| Crystal | Symmetry | Case | Method | Remark | Result |
|---|---|---|---|---|---|
| PtAl2 | Fm-3m | F migration by the interstitial mechanism | PBEsol on rescaled r2SCAN geometries | not checked against measurements; the lowest interstitial has a host atom off its site, which may take a high barrier to reach; in the undisturbed crystal it would dissolve less, bind to vacancies more strongly and perhaps move faster; an unconverged hop may be higher; reaching this path from the most stable site may cost more | migration barrier for diffusion in three dimensions (without zero-point energy) 0.66 eV; migration barrier for diffusion in three dimensions (with zero-point energy from r2SCAN) 0.65 eV |
| pentatitanium trisilicide (Ti$_5$Si$_3$) | P6$_3$/mcm | interstitial H (H$_{i}$) diffusion | RPBE on rescaled r2SCAN geometries | not checked against measurements | migration barrier for diffusion in three dimensions (without zero-point energy) 1.36 eV; migration barrier for diffusion in three dimensions (with zero-point energy from r2SCAN) 1.38 eV |
| tantalum(IV) carbide (TaC) | Fm$\bar{3}$m | interstitial Ar (Ar$_{i}$) diffusion, resting state: Ar_C + kicked-out C | r²SCAN | not checked against measurements; the small cell strains the interstitial, raising its energy; the small cell strains the saddle, raising its energy; a lower path may have been missed | migration barrier for diffusion in three dimensions (without zero-point energy) 3.53 eV; migration barrier for diffusion in three dimensions (with zero-point energy) 3.53 eV |
| niobium diboride (NbB$_2$) | P6/mmm | interstitial F (F$_{i}$) diffusion | r2SCAN+rVV10 on rescaled r2SCAN geometries | not checked against measurements; the real crystal is probably full of vacancies, unlike this ideal one | migration barrier for diffusion in three dimensions (without zero-point energy) 1.02 eV; migration barrier for diffusion in three dimensions (with zero-point energy from r2SCAN) 1.00 eV |
| Al1 C1 Ta2 | P6$_3$/mmc | interstitial B (B$_{i}$) diffusion, resting state: B_C + kicked-out C | RPBE on rescaled r2SCAN geometries | not checked against measurements; the lowest interstitial has a host atom off its site, which may take a high barrier to reach; in the undisturbed crystal it would dissolve less, bind to vacancies more strongly and perhaps move faster; reaching this path from the most stable site may cost more | migration barrier for diffusion in three dimensions (without zero-point energy) 4.20 eV; migration barrier for diffusion in three dimensions (with zero-point energy from r2SCAN) 4.17 eV |